Computed values

formula & case & method & remark & result \\
\hline
SiMe3(OMe) adsorbed on amorphous Si3N4 with 4.3 NH2 and 4.3 NH per nm² & adsorbed without dissociation, 0.86/nm² & r2SCAN+rVV10 & not checked against measurements; one small patch, and a learned potential made the glass; the surface is metastable, as it has a lower form & energy of adsorption, negative when adsorption is favorable -0.69 eV \\
W(CO)6(ads) on surface-fluorinated α-phase Al2O3(0001) with 15.3 bridging F per 100 Å² & adsorbed without dissociation, 0.73/nm² & RPBE-D3//r2SCAN+rVV10 & not checked against measurements & energy of adsorption, negative when adsorption is favorable -0.39 eV \\
TaCl5 adsorbed on the hydroxylated monoclinic ZrO2 (-111) surface (4.5 bridging OH/nm²) & adsorbed without dissociation, 0.75/nm² & ωB97M-V//r2SCAN+rVV10 & not checked against measurements; a bond of the surface opens & energy of adsorption, negative when adsorption is favorable -3.19 eV \\
TiCl4 on Ge(110) terminated by one H atom per surface Ge atom & adsorbed without dissociation, 0.74/nm² & HSE06-D3//r2SCAN+rVV10 & not checked against measurements & energy of adsorption, negative when adsorption is favorable -0.50 eV \\
AlMe2Cl adsorbed on hydroxylated wurtzite ZnO(10-10), with 3.0 terminal OH, 3.0 bridging OH and 3.0 H2O per nm² & coverage 0.75 per nm², intact & RPBE-D3//r2SCAN+rVV10 & not checked against measurements; counts from the monomer, though the vapour can be largely dimers; a bond of the surface opens & energy of adsorption, negative when adsorption is favorable -1.78 eV \\
iPrOH adsorbed on a free monolayer of MoS2, with one top S in 16 missing & adsorbed without dissociation, 0.72/nm² & rev-vdW-DF2//r2SCAN+rVV10 & not checked against measurements & energy of adsorption, negative when adsorption is favorable -0.38 eV \\
adsorbed ClF3 on hydroxylated hexagonal-phase La2O3(0001) with a hydroxyl density of 10.0 OH nm⁻² & adsorbed without dissociation, 0.83/nm² & HSE06-D3//r2SCAN+rVV10 & not checked against measurements; one of several forms of this termination; the surface is metastable, as it has a lower form; at best metastable, as a reacted form is lower in r2SCAN+rVV10 & energy of adsorption, negative when adsorption is favorable -1.73 eV \\
Ir(MeCp)(cod) adsorbed on Ir(211) & cod: 1,5-cyclooctadiene & optB88-vdW//rev-vdW-DF2 & the same calculation in rev-vdW-DF2 missed its lab check & E_ad (negative = bound) -4.25 eV; formation energy referenced to solid Ir and gas-phase CH4 and H2 10.53 eV \\
SiCl2 adsorbed on Mo(110) & - & RPBE//rev-vdW-DF2 & the same calculation in rev-vdW-DF2 missed its lab check & E_ad (negative = bound) -2.12 eV; formation energy relative to HCl(g), SiH4(g) and H2(g) -2.20 eV \\
pyridine adsorbed on a free monolayer of WS2 & adsorbed without dissociation, 0.72/nm² & r2SCAN+rVV10 & not checked against measurements & energy of adsorption, negative when adsorption is favorable -0.47 eV \\
adsorbed H2O2 on the clean p(2×2)-reconstructed Si0.5Ge0.5(100) surface with buckled dimers & adsorbed without dissociation, 0.82/nm² & RPBE-D3//r2SCAN+rVV10 & the same calculation in r2SCAN+rVV10 missed its lab check; one random arrangement of the alloy; at best metastable, as a reacted form is lower in r2SCAN+rVV10 & energy of adsorption, negative when adsorption is favorable -0.62 eV \\
BCl3 on rutile SnO2(110) with a fluorinated surface of 4.7 terminal and 4.7 bridging F per nm² & adsorbed without dissociation, 0.78/nm² & HSE06-D3//r2SCAN+rVV10 & not checked against measurements; depends on the slab's thickness; at best metastable, as a reacted form is lower in r2SCAN+rVV10 & energy of adsorption, negative when adsorption is favorable -0.44 eV \\
H2O2 on the bare (001) surface of TiSi2 in the C54 structure & adsorbed without dissociation, 0.64/nm² & r2SCAN+rVV10 & not checked against measurements; the thin slab distorts; the surface is metastable, as it has a lower form; at best metastable, as a reacted form is lower in r2SCAN+rVV10 & energy of adsorption, negative when adsorption is favorable -1.18 eV \\
EtI adsorbed on bare θ-TaN(0001), ending in Ta & adsorbed without dissociation, 1.12/nm² & r2SCAN+rVV10 & this method missed its lab check; the surface is metastable, as it has a lower form; at best metastable, as a reacted form is lower in r2SCAN+rVV10 & energy of adsorption, negative when adsorption is favorable -2.01 eV \\
CH3OH adsorbate on the Al/Ir-terminated IrAl(110) facet & - & r2SCAN+rVV10//rev-vdW-DF2 & the same calculation in rev-vdW-DF2 missed its lab check & E_ad (negative = bound) -0.87 eV; formation energy relative to CH4(g), H2O(g) and H2(g) 0.41 eV \\
AlH2(Me-amd) adsorbed on Al/Ni-terminated NiAl(110) & Me-amd: N,N'-dimethylacetamidinate & rev-vdW-DF2 & this method missed its lab check & E_ad (negative = bound) -2.15 eV; ΔE_f [Al(s), CH4(g), NH3(g), H2(g) reference] 1.95 eV \\
SiF4 adsorbed on a free monolayer of WSe2 & coverage 0.66 per nm², intact & ωB97M-V//r2SCAN+rVV10 & not checked against measurements & energy of adsorption, negative when adsorption is favorable -0.26 eV \\
HF on the α-cristobalite SiO2(101) facet with 4.9 Si–H bonds per nm² & adsorbed without dissociation, 0.61/nm² & RPA@PBEsol//r2SCAN+rVV10 & not checked against measurements & energy of adsorption, negative when adsorption is favorable -0.22 eV \\
MoF6 adsorbed on the clean Ru(0001) surface & adsorbed without dissociation, 0.99/nm² & vdW-DF2 & the same calculation in r2SCAN+rVV10 missed its lab check; at best metastable, as a reacted form is lower in r2SCAN+rVV10 & energy of adsorption, negative when adsorption is favorable -1.19 eV \\
CH3F adsorbate on the N/Ti-terminated TiN(100) facet & - & rev-vdW-DF2 & this method missed its lab check & E_ad (negative = bound) -0.38 eV; formation energy relative to CH4(g), HF(g) and H2(g) 0.73 eV \\
SiH2Cl2 adsorbed on Si-terminated TiSi(210) (axes b < c < a) & - & r2SCAN+rVV10//rev-vdW-DF2 & the same calculation in rev-vdW-DF2 missed its lab check & E_ad (negative = bound) -1.48 eV; formation energy relative to HCl(g), SiH4(g) and H2(g) -3.14 eV \\
AlH(CH3)Cl adsorbate on Al3Ta(110), Al-terminated & - & RPBE//rev-vdW-DF2 & the same calculation in rev-vdW-DF2 missed its lab check & E_ad (negative = bound) -1.33 eV; ΔE_f [Al(s), CH4(g), HCl(g), H2(g) reference] -1.32 eV \\
SiH3N(CH3)2 adsorbate on the silicon-terminated (112) face of tetragonal-phase WSi2 & - & RPBE//rev-vdW-DF2 & the same calculation in rev-vdW-DF2 missed its lab check & E_ad (negative = bound) -0.24 eV; ΔE_f [CH4(g)/NH3(g)/SiH4(g)/H2(g) reference] 1.89 eV \\
SiF4 on a (2×1)-O overlayer at threefold hollows on W(110), θ_O = 1/2 ML & adsorbed without dissociation, 0.88/nm² & vdW-DF2 & not checked against measurements & energy of adsorption, negative when adsorption is favorable -0.30 eV \\